PBE+D3(BJ) run on In6Se3Te2S (Cm) finished: bulk elastic modulus = 25 GPa
r2SCAN meta-GGA run on Hf4NbC3N2 (Imm2), (010) slab, t_film = 6.8 Å finished: work function φ = 2.88 eV
PET-OMAD-S (machine-learned potential) run on ZGP (P-4m2), neutral phosphorus on the zinc site, 32-atom cell, μi = μi(pure element) finished: formation enthalpy = 2.57 eV
DFT (PBEsol) run on monoclinic titanium(II) oxide, (010) slab, t_film = 6.2 Å finished: surface energy γ = 1.36 J/m²
DFT (PBEsol) run on WRuIr2O8 (P2/m) finished: density of states within about 0.4 eV of the Fermi energy = 0.478 states/eV per atom
DFT (PBE) run on Sr2CoH6 (Fm-3m) finished: ΔHf = -0.48 eV atom⁻¹
SCAN run on zinc telluride (F-43m), (110) slab, t_film = 10.7 Å finished: theoretical band gap Eg = 2.03 eV; vs experiment: bulk ZnTe (cubic, F-43m): band gap = 2.25 eV (300 K)
PET-MAD-S 1.6 (machine-learned potential) run on zinc-blende beryllium sulphide (F-43m) finished: V/N = 14.4 Å³/atom
r2SCAN meta-GGA run on MnFe2Co4Ni5 (Pmmm), Cu substituting for Co (next to 4 Fe and 8 Ni), 25% Cu finished: density of states within about 0.4 eV of the Fermi energy = 0.667 states/eV per atom, spin polarisation near the Fermi level = -51.39 %, total spin magnetic moment of the cell = 17.8 μ_B, maximum local spin moment = 3.263 μ_B
PBE+D3(BJ) run on W2ReS6 (Cm) finished: V/N = 17.1 Å³/atom
PET-OMat-S (machine-learned potential) run on MoCoSi (F-43m), (110) slab, t_film = 9.7 Å finished: surface energy γ = 1.87 J/m²
DFT (PBE) run on ordered Al0.25In0.75 (I4/mmm) (remark: doubtful: the cell and its end members may not have kept one structure) finished: enthalpy of mixing ΔH_mix with respect to pure I4/mmm indium and I4/mmm aluminum = 123.6 meV per atom